We ran r²SCAN on the (001) surface of YInGaN3 (space group P21) (10.6 Å film) and found that its specific surface energy is 1.53 J m-2.

We ran LDA on TaW3S2Se6 (space group P-6m2, No. 187) and found that its density of states within about 0.4 eV of the Fermi energy is 0.189 states/eV per atom.

We ran HSE06 on the (100) surface of La2AuCu (space group Pmn21) (9.3 Å film) and found that its WF is 3.08 eV.

When the neutral Y_{La} defect in La2YPt2 (space group P4/mbm, No. 127) (30-atom cell, from the pure elements) is calculated with vdW-DF-C09 (remark: doubtful: it includes the strain energy of another functional's geometry), the formation enthalpy is -0.04 eV.

When a neutral S vacancy (site 6 of 6) in MgCd4HgS6 (space group Cm) (36-atom cell, from the pure elements) is calculated with r²SCAN, the formation enthalpy is 3.04 eV.

When the (110) surface of In3Ga2Te5 (space group I4/mmm) (12.1 Å film) is calculated with HSE12, the theoretical VBM–CBM gap is 0.00 eV.

When FePdNi (space group P-6m2, No. 187) is calculated with r²SCAN, the net magnetization is 1.36 μ_B/atom.

We ran HSE06 on Ta2NbSiC4 (space group P3m1, No. 156) and found that its density of states within about 0.4 eV of the Fermi energy is 0.331 states/eV per atom.